Calculated properties

Q: What does r²SCAN give for Sr<sub>2</sub>RuCuN (P4/mmm)?
A: The electrons per atom (filled shells, Ru 4d) is 7.3, the band centre from the Fermi level (filled shells, Ru 4d) is -1.84 eV, the electrons per atom (filled shells, Cu 3d) is 9.9, the band centre from the Fermi level (filled shells, Cu 3d) is -2.43 eV, the electrons per atom (filled shells, N 2p) is 4.2 and the band centre from the Fermi level (filled shells, N 2p) is -4.26 eV.

Task: estimate the r²SCAN result for Na<sub>2</sub>Cr<sub>3</sub>Te<sub>2</sub>Se<sub>4</sub> (C2/m).
Answer: field gradient Vzz (Na) -0.51 ×10²¹ V/m², field gradient's asymmetry (Na) 0.42, quadrupole coupling size (Na) 1.28 MHz, highest NQR line (Na) 0.659 MHz, field gradient Vzz (Te) -12.8 ×10²¹ V/m² and field gradient's asymmetry (Te) 0.25

Q: What does r²SCAN give for AgGaO(SeO<sub>4</sub>) (C2/c)?
A: The shear modulus is 31.5 GPa, the Young's modulus is 84.7 GPa, the Poisson ratio is 0.34, the density is 5.66 g/cm³, the hydrostatic bulk modulus is 86.0 GPa and the universal anisotropy index is 1.9.

Task: estimate the r²SCAN result for NaSi<sub>3</sub>BO<sub>8</sub> (P-1).
Answer: electron mass (at 10° from c) 0.50 m_e, electron mass (at 14° from the normal to the ac plane) 0.52 m_e and electron mass (at 20° from [1−10]) 0.53 m_e